Computed values

Crystal	System	Theory	Remark	Result
amorphous WO3 with 4.1 OH per nm² (a model of tungsten's native oxide)	reaction O-H* + MoCl5 → O-MoCl4* + HCl at a full inhibitor layer of butylphosphonic acid (bound by BuPO3H2 + OH* → PC4H10O3* + H2O; 1.4 per nm²), less one molecule per cell,, 1.46 nm² cell, gas at 10 Pa	transition-state theory on optB88-vdW//r2SCAN+rVV10	not checked against measurements; one patch of a glass that a learned potential made; with estimated vibrations	lg(r_net / s⁻¹) per site, competing pathways excluded, T = 250 °C 3.8; lg(r_net / s⁻¹) per site, competing pathways excluded, T = 400 °C 2.9; lg(r_net / s⁻¹) per site, competing pathways excluded, T = 550 °C 2.2
monoclinic hafnium(IV) oxide	Ti–vacancy defect pair (Ti_Hf–V_O), charge 0, spin 1, on the O site with 3 Hf at a mean 2.08 Å, about C1 symmetry, nucleus: O with 4 Hf at 2.10 to 2.30 Å, 6.01 Å from the atom with the most spin	r2SCAN on HSE06 geometries	-	nuclear quadrupole coupling constant of ¹⁷O -1.02 MHz; spin density integrated over the atom's Voronoi cell 0.009 electrons
AlH(CH3)2* + Ti(CH3)Cl3* ⟶ AlH(CH3)2Cl* + Ti(CH3)Cl2* step at the Al-terminated γ-TiAl (110) slab	-	RPBE//rev-vdW-DF2	this method puts whole depositions too far uphill; a bond is so stretched that an adsorbate may be little more than its pieces; may include the slab's own magnetism	reaction energy for separately adsorbed reactants and products 0.29 eV
rhombohedral dibismuth tritelluride	H interstitial (H_i), Δμ_i = 0 for all elements, relative to the elemental phases	r2SCAN+rVV10 with HSE06 band edges	a lower state may be missing; not checked against measurements	defect formation energy with E_F halfway between the VBM and CBM 0.87 eV; most stable charge state with the Fermi level at midgap 1 e
β-Si3N4(0001) surface with OH and NH densities of 6.0 and 6.0 nm⁻², respectively	reaction O-H* + Ru(cymene)(chd) → O-Ru(cymene)(chd·H)* (Ru(cymene)(chd) = (1,3-cyclohexadiene)(p-cymene)ruthenium), 1.50 nm² surface unit cell, gas-phase pressure of 10 Pa	transition-state theory on rev-vdW-DF2//r2SCAN+rVV10	this method missed its lab check on sticking probabilities; a lower path may exist; the product can fall back, so it assumes a further step that takes 1 s; the slab has a lower form	lg(r_net / s⁻¹) per site, competing pathways excluded, T = 150 °C -15.0; lg(r_net / s⁻¹) per site, competing pathways excluded, T = 250 °C -15.3; lg(r_net / s⁻¹) per site, competing pathways excluded, T = 350 °C -15.4; lg(r_net / s⁻¹) per site, competing pathways excluded, T = 450 °C -15.6
P→Al substitution (P in place of Al) at the Σ3 (111)[1-10] symmetric tilt GB in CsCl-structure RuAl	segregation site: most open Al, boundary area per solute atom = 0.62 nm²	r2SCAN	not checked against measurements	E_seg vs. substitutional solute in bulk RuAl (E_seg < 0: segregation favored) 1.38 eV
In-for-Sn substitution in a freestanding 1T-phase SnS2 monolayer	-	rev-vdW-DF2	such values missed their lab check	(+1/-1) defect level above the top of the valence band 0.44 eV; (+1/-1) defect level below the bottom of the conduction band 1.05 eV; (+1/-1) charge transition level relative to the vacuum level -6.51 eV
OH-terminated amorphous SiO2 (4.1 OH nm⁻²)	reaction [C2H3O2]* + Ru(dmpd)2 → dmpd* + [C2H3O2]Ru(dmpd) (Ru(dmpd)2 = bis(2,4-dimethylpentadienyl)ruthenium) at a full inhibitor layer of acetic acid (bound by AcOH + OH* → C2H3O2* + H2O; 3.4 per nm²), less one molecule per cell,, 1.45 nm² surface unit cell, gas-phase pressure of 10 Pa	transition-state theory on rev-vdW-DF2//r2SCAN+rVV10	not checked against measurements; a higher saddle may lie on the way; a lower path may exist; from a constrained structure, not a true saddle; one patch of a glass that a learned potential made; the slab has a lower form; with estimated vibrations	log10 of the first-order rate constant for reaction of the adsorbed species, in s⁻¹, at 250 °C -26.0
wurtzite GaN in which Be replaces 18.8% of the cations and 6.25% of the N sites are left vacant for charge compensation	0 GPa, one Ga39Be9N45 quasirandom supercell, spatially uniform +P to −P switching through P6_3/mmc	r2SCAN+rVV10	this method missed its lab check; real films switch at far lower fields	homogeneous-switching coercive field from the path's steepest slope, forward 47.7 MV/cm; intrinsic coercive field for backward switching, from the steepest slope of the energy path 43.2 MV/cm
iPrOH adsorbed on Si(100)-(2×1), with one NH2 and one H on each dimer, and every NH2 on the same side of the row	coverage 0.85 per nm², intact	RPBE-D3//r2SCAN+rVV10	not checked against measurements	adsorption energy, negative when adsorption is favourable -0.61 eV
bare amorphous InGaZnO4 substrate	C atom (bonded to H, 2 C and Zr; one of 5 alike) of intact adsorbed ZrCp(NMe2)3, θ = 0.86 nm⁻²	PBEsol ΔSCF on r2SCAN+rVV10 geometries	not checked against measurements; one small patch, and a learned potential made the glass; at best metastable, as a reacted form is lower	core-level C 1s binding-energy shift (relative to C bonded to H, 2 C and Zr in gaseous ZrCp(NMe2)3) 0.83 eV
c-diindium trioxide	Ga–O defect pair (Ga_In–O_i), charge +2, on the In site with 6 O at 2.13 to 2.23 Å, atom: Ga with 5 O at 1.89 to 2.01 Å, part of the defect	r2SCAN	-	QTAIM atomic charge of Ga in the ground state 1.92 e
clean W(110) surface	reaction Hf(NMe2)4 → C8H23HfN4* + H* (by C-H scission; Hf(NMe2)4 = tetrakis(dimethylamido)hafnium) at a full inhibitor layer of methanethiol (bound by MeSH → CH3S* + ½ H2; 8.1 per nm²), less one molecule per cell,, 1.48 nm² surface unit cell, gas-phase pressure of 10 Pa	transition-state theory on r2SCAN+rVV10	not checked against measurements; an unconfirmed saddle; the reference layer relaxed to a lower form; with estimated vibrations	Arrhenius activation energy of the reaction from the adsorbed state at 250 °C 2.46 eV; log10(ν / s⁻¹) of the reaction out of the adsorbed state at 250 °C 8.5; log10 of the first-order rate constant for reaction of the adsorbed species, in s⁻¹, at 250 °C -15.1; decadic logarithm of the reaction probability per incident molecule at 250 °C -27.4
one Na atom on free-standing single-layer 1T-PtSe2 with one Pt atom removed	-	r2SCAN+rVV10	this method missed its lab check	energy of the transition state for crossing the sheet, with the free atom as zero -1.61 eV; energy at the through-sheet saddle point with respect to bulk sodium -0.48 eV; relative energy of the pass-through transition state (zero: adatom on pristine sheet) 0.10 eV
gaseous Pt(OAc)⁺	singlet, cation of: (acetato)platinum	ωB97X-D3(BJ)	-	E_ZPE 1.400 eV; harmonic wavenumber of the lowest-frequency vibration 66 cm⁻¹; highest harmonic vibrational frequency 3194 cm⁻¹
electron-attachment-induced cleavage of vapor-phase Si(SiH3)Cl3 into neutral Si(SiH3)Cl2 and the atomic chlorine anion	-	r2SCAN-D4//ωB97X-D3(BJ)	not checked against measurements	0 K thermochemical limit for the reaction 0.92 eV